Computed values

HSE06 gives a neutral Ni-on-Y antisite defect in Al4NiIr3Y2 (P-4m2, no. 115) (30-atom host supercell, chemical potentials taken from the elemental phases) (remark: doubtful: it includes the strain energy of another functional's geometry) a ΔE_f of 3.88 eV.
PBEsol gives a neutral Pd vacancy (site 6 of 7) in PtPd14Bi (Amm2) (32-atom cell, from the pure elements) a ΔE_f of 0.81 eV.
PBEsol gives a neutral Sc monovacancy (site 3 of 3) in Sc5Se8 (C2/m, no. 12) (supercell size: 26 atoms, chemical potential limit: Se-rich) (remark: doubtful: the cell, or its vacuum, may be too small for this result) a ΔE_f of 2.43 eV.
PBEsol gives a neutral Ca monovacancy in MnCaAsH (P4/nmm, no. 129) (32-atom host supercell, chemical potentials taken from the elemental phases) a ΔE_f of 4.12 eV.
GAM predicts that the neutral Te self-interstitial in VMo2WTe8 (P3m1, no. 156) (36-atom host supercell, chemical potentials taken from the elemental phases) (remark: doubtful: it includes the strain energy of another functional's geometry) has a ΔE_f of 2.45 eV.
PET-OMat-S (machine-learned potential) gives a neutral Hf vacancy (site 1 of 2) in Hf4InTe8 (R-3m) (26-atom cell, from the pure elements) a ΔE_f of 2.31 eV.
HSE06 predicts that a neutral Y monovacancy (14-fold site) in Sn2NiY6 (P-62m, no. 189) (27-atom host supercell, chemical potentials taken from the elemental phases) (remark: doubtful: it includes the strain energy of another functional's geometry) has a ΔE_f of 1.62 eV.
SCAN predicts that a neutral Pd vacancy in Mg3YPd4 (P4/mmm) (32-atom cell, from the pure elements) (remark: doubtful: it includes the strain energy of another functional's geometry) has a ΔE_f of 1.52 eV.
HSE06 predicts that a neutral Nb-on-Ti antisite defect in Nb4TiC4 (I4/m, no. 87) (36-atom host supercell, chemical potentials taken from the elemental phases) (remark: doubtful: it includes the strain energy of another functional's geometry) has a ΔE_f of 0.61 eV.
PBEsol gives a neutral Mo-on-Ru antisite defect in RuMo3 (Pm-3n, no. 223) (supercell size: 32 atoms, chemical potential limit: Ru-rich) a ΔE_f of 0.02 eV.
PBEsol gives a neutral Sb-on-S antisite defect (2-fold site) in AuSbS2 (P-1, no. 2) (32-atom host supercell, chemical potentials taken from the elemental phases) a ΔE_f of 1.36 eV.
r2SCAN predicts that neutral B at an interstitial site in SnAlCu14 (Amm2, no. 38) (48-atom host supercell, chemical potentials taken from the elemental phases) has a ΔE_f of 1.71 eV.
LDA predicts that a neutral Te-on-Sb antisite defect (site 3 of 3) in a sheet of ScSbSe2Te (30-atom host supercell, chemical potentials taken from the elemental phases) (remark: doubtful: it includes the strain energy of another functional's geometry) has a ΔE_f of 1.26 eV.
PBEsol predicts that a neutral Na monovacancy in GaIn2NaI4 (P2/m, no. 10) (32-atom host supercell, chemical potentials taken from the elemental phases) has a ΔE_f of 2.24 eV.
r2SCAN+SOC predicts that a neutral Ti-on-Y antisite defect (site 1 of 2) in Ga12TiY3 (P4/mmm, no. 123) (32-atom host supercell, chemical potentials taken from the elemental phases) has a ΔE_f of 1.11 eV.
PBEsol predicts that a neutral Ta vacancy in TaPd (P4/mmm) (32-atom cell, Ta-rich) has a ΔE_f of 2.26 eV.